crystal & symmetry & system & theory & result \\
\hline
V3FePt12 & P4/mmm & - & PBEsol & electronic density of states near the Fermi level (within about 0.4 eV) 1.110 states/eV per atom; spin polarisation near the Fermi level 24.66 %; polycrystalline shear modulus in the Voigt-Reuss-Hill approximation 118.3 GPa; E$_{VRH}$ 309.8 GPa; elastic constant C$_{11}$ 387.3 GPa; elastic constant C$_{12}$ 211.7 GPa \\
Ni2CuAl3 & P21/m & neutral Al-on-Ni antisite (site 1 of 2), 24-atom cell & AM05 & electronic density of states near the Fermi level (within about 0.4 eV) 0.252 states/eV per atom \\
magnesium nickel phosphide (MgNiP) & P6$_{3}$/mmc & $\mathrm{S_{P}}$ center, substituted fraction x = 1/8 & HSE06 & electronic density of states near the Fermi level (within about 0.4 eV) 0.356 states/eV per atom \\
CaNi3Al2 & P6/mmm & Zr substituting for Ca, 1 in 6 & r2SCAN+rVV10 & electronic density of states near the Fermi level (within about 0.4 eV) 0.458 states/eV per atom \\